## silicon diffusion along the CSL heterointerface of Rh(111) and β-phase Si3N4(0001), surface cell ratio 25:3, misorientation 30°, ε1 = 2% and ε2 = 2% in Si3N4
r²SCAN results
remark: this method missed its lab check; an idealized interface
E_m(Si_Rh–V_Rh) along [-101]: 1.82 eV
E_m(Si_Rh–V_Rh) along [1-21]: 1.82 eV
E_m(Si_i) along [-101], interstitial or interstitialcy: 1.86 eV
E_m(Si_i) along [1-21], interstitial or interstitialcy: 1.86 eV